First-principles data

Formula  Symmetry  System  Functional  Energy of hydrolysis to AsH3 [eV per H₂O]
Na<sub>4</sub>Ba<sub>3</sub>As<sub>4</sub>  #71  anion: As  r2SCAN+rVV10  -0.64